Calculated properties

r2SCAN+rVV10 run on Ba2Ge2Se5 (space group Pnma) finished: magnetic moment = 0.00 μ_B/atom
r2SCAN+rVV10 run on In2SeS (space group C2) finished: magnetic moment = 0.00 μ_B/atom
r2SCAN+rVV10 run on 1T-PtSe2 (space group P-3m1) finished: magnetic moment = 0.00 μ_B/atom
r2SCAN run on Al2CaC2 (space group P-3m1) finished: magnetic moment = 0.00 μ_B/atom
r2SCAN+rVV10 run on NaBe4P3 (space group Amm2) finished: magnetic moment = 0.00 μ_B/atom
r2SCAN run on Os3YLu6 (space group P4mm) finished: magnetic moment = 0.00 μ_B/atom
r2SCAN+rVV10 run on Al2CdSiAs4 (space group I-42m) finished: magnetic moment = 0.00 μ_B/atom
r2SCAN+rVV10 run on HfSr2S4 (space group I4/mmm) finished: magnetic moment = 0.00 μ_B/atom
r2SCAN+rVV10 run on Hg2GeSe4 (space group Pmn2_1) finished: magnetic moment = 0.00 μ_B/atom
r2SCAN run on Tc3WTaZr (space group P3m1) finished: magnetic moment = 0.00 μ_B/atom
r2SCAN run on TiGeSi (space group Cmcm) finished: magnetic moment = 0.00 μ_B/atom
r2SCAN run on Li6AgSi2 (space group P-3m1) finished: magnetic moment = 0.00 μ_B/atom